formula; symmetry; system; method; remark; conduction band minimum below the vacuum level [eV]; lab value
Ga2Ti2O7; P21/c; (010) surface, 4.9 Å film; GAM; -; 4.18; -
Cs₃I₅Rb₂; C2/m, #12; (100) surface plane, d_slab = 22.9 Å; LDA; -; 2.19; -
HfPtSe₆Zr; Cm, #8; two-dimensional structure, number of layers: 2; r2SCAN+rVV10; -; 4.76; -
In₅N₂P₃; Cm, #8; (010) surface plane, d_slab = 5.8 Å; optB88-vdW; -; 4.48; -
BiLaO₃; P2₁/c, #14; (010) surface plane, d_slab = 12.7 Å; TASK; doubtful: the cells may differ in a second way, such as a distortion that only some of them made, so their differences needn't come from the stated change; 1.08; -
N₃ScY₂; P-3m1, #164; (11-20) surface plane, d_slab = 8.4 Å; r2SCAN; -; 2.38; -
S₄SnZr; C2/c, #15; two-dimensional structure, 1 ML; LDA; -; 5.98; -
Cl₄FeLi; I-4, #82; (100) surface plane, d_slab = 5.6 Å; HSE06; -; 5.15; -
ilmenite-type magnesium titanium trioxide; -; (10-11) surface plane, d_slab = 8.3 Å; HISS; -; 2.00; -
AgP₂S₆V; P2/c, #13; two-dimensional structure, 1 ML; optB88-vdW; not the ground state; 5.59; -
Mo₃S₅Se₅W₂; Cm, #8; two-dimensional structure, 1 ML; optB88-vdW; doubtful; 4.24; -
Cd₂MgSSe₂; Cmc2₁, #36; (010) surface plane, d_slab = 10.9 Å; PBEsol+D3; -; 4.28; -
AgCdGaTe₃; Cm, #8; (010) surface plane, d_slab = 8.9 Å; r2SCAN+D3(BJ); -; 3.65; -
monoclinic NaSbS2; C2/c; (001) surface, 11.3 Å film; PBEsol; -; 4.25; -
HfZr3S8; R-3m; sheet, 2 layers; HSE12; -; 5.10; -
ILaTl; -; two-dimensional structure; BEEF-vdW; -; 3.77; -
Sc₂Te₃ (scandium sesquitelluride); P2₁/m, #11; (010) surface plane, d_slab = 8.1 Å; MS1; -; 4.25; -
NiRuSb₂Ti₂; I-42d, #122; (110) surface plane, d_slab = 4.2 Å; PBEsol; -; 4.07; -
CSi₆Sn₃; Imm2, #44; (010) surface plane, d_slab = 3.9 Å; optB88-vdW; -; 4.69; -
PbS₃Sn₂; P-3m1, #164; (11-20) surface plane, d_slab = 4.1 Å; LDA; -; 3.75; -
ZrSn3Se8; P2/m; sheet, 1 layer; r2SCAN+D3(BJ)-ATM; -; 5.89; -
BaSn5Te6; C2/m; (010) surface, 20.4 Å film; HSE06; -; 4.32; -
Cs2LaAgI6; P-3m1; (10-10) surface, 21.7 Å film; HSE06; -; 2.26; -
Pb₅SSe₄; I4/m, #87; (100) surface plane, d_slab = 9.6 Å; r2SCAN; -; 3.46; -
AsI₆Li₂Tl; -; (11-20)-oriented film, ~11 Å thick, indexed on the ordered crystal's axes, outermost I replaced by Br; HSE12; doubtful: a label or description may not fit the structure that was computed; 4.07; -
Cl₂MnO₂Sn₂; C2/m, #12; two-dimensional structure, number of layers: 2; r2SCAN; not the ground state; 3.43; -
CdHg₂Te₅Zn₂; R3m, #160; (010) surface plane, d_slab = 8.9 Å; PBEsol; -; 3.96; -
In₅NP₂Sb₂; R3m, #160; (11-20) surface plane, d_slab = 8.4 Å; rev-vdW-DF2; -; 4.54; -
Ge₄MnSe₅; -; (100)-oriented film, approx. thickness 9 Å, Pb instead of the outermost Ge; r2SCAN; -; 2.90; -
CdSe; P42/mnm; (001) surface, 8.6 Å film; HISS; -; 3.91; CdSe (wurtzite, P63mc): electron affinity 4.95 eV (300 K)
KAuBr3; C2/m; (100) surface, 16.2 Å film; optB88-vdW; -; 5.20; -
Br₁₀NiY₆; P-1, #2; (010) surface plane, d_slab = 8.1 Å; PBEsol+U; -; 3.46; -